{"formula": "orthorhombic In3AlP3As", "sg": "Amm2", "case": "P = 3 GPa", "xc": "PBE", "mean atomic volume [Å3/atom]": 20}
{"formula": "InGaAl2Se6", "sg": "R3", "case": "-1.2% biaxial strain in the (0001) plane", "xc": "optB88-vdW", "mean atomic volume [Å3/atom]": 23}
{"formula": "trigonal BeZnSeTe", "sg": "P3m1", "case": "(0001)-plane biaxial strain: -1.5%", "xc": "PBE+D3(BJ)", "mean atomic volume [Å3/atom]": 22}
{"formula": "trigonal InAlPAs", "sg": "P3m1", "xc": "PBEsol", "mean atomic volume [Å3/atom]": 24}
{"formula": "trigonal ordered Sn0.5Ge0.25Si0.25", "sg": "P3m1", "xc": "PET-OMAD-S (machine-learned potential)", "mean atomic volume [Å3/atom]": 28}
{"formula": "WMoAl10", "sg": "P312", "case": "-2% biaxial strain in the (10-10) plane", "xc": "PBE", "mean atomic volume [Å3/atom]": 15}
{"formula": "tetragonal RbNaPb2Cl6", "sg": "P4/mmm", "xc": "MACE-MPA-0 (machine-learned potential)", "mean atomic volume [Å3/atom]": 37}
{"formula": "CuPt-ordered In0.5Ga0.5Sb", "xc": "PBE+D3(BJ)", "mean atomic volume [Å3/atom]": 32}
{"formula": "rhombohedral Ge2SiC", "sg": "R3m", "case": "P = 12 GPa", "xc": "PBE", "mean atomic volume [Å3/atom]": 14}
{"formula": "orthorhombic AuF2", "sg": "Pbca", "xc": "r2SCAN+rVV10", "remark": "doubtful", "mean atomic volume [Å3/atom]": 15}
{"formula": "tetragonal Tl2SnPbI6", "sg": "P4/m", "xc": "PBE", "mean atomic volume [Å3/atom]": 47}
{"formula": "Ga7P5As2", "sg": "R3m", "case": "+1.5% biaxial strain in the (10-10) plane", "xc": "SevenNet-0 (machine-learned potential)", "mean atomic volume [Å3/atom]": 22}